First-principles data

Task: estimate the HSEsol result for the (010) surface of La2In (Pnma) (11.1 Å film).
Answer: work function 3.16 eV

Task: estimate the MACE-MPA-0 (machine-learned potential) result for Mg2Cd2ZnTe5 (I-4m2).
Answer: formation energy -0.64 eV per atom

Task: estimate the r2SCAN+rVV10 result for neutral Se_i in ordered PbS0.25Se0.75 (Pmm2, no. 25) (32-atom cell, from the pure elements).
Answer: formation energy 1.80 eV

Task: estimate the r2SCAN+SOC result for L12 Al3Dy.
Answer: net magnetic moment 1.17 μB per atom

Task: estimate the PET-MAD-S 1.6 (machine-learned potential) result for the (110) surface of Cs2AgGaCl6 (Fm-3m) (14.3 Å film).
Answer: surface energy 0.22 J/m²

Q: What does r2SCAN+SOC give for neutral Ti_Hf (site 3 of 5) in ordered Hf0.625Ti0.375C (P1, no. 1) (48-atom cell)?
A: The density of states within about 0.4 eV of the Fermi level is 0.137 states/eV per atom.

Task: estimate the DFT (r2SCAN) result for Cu2S4SnZn (I-42m, no. 121).
Answer: calculated band gap 0.35 eV

Q: What does DFT (r2SCAN) give for Ag_Ir in IrNbTa2 (P4_2/mmc, no. 131) (1 in 8)?
A: The lattice constant a is 5.171 Å, the lattice constant c is 5.116 Å, the mean distance from the doped site to its 12 nearest neighbours is 2.919 Å and the change in volume per atom is 0.559 %.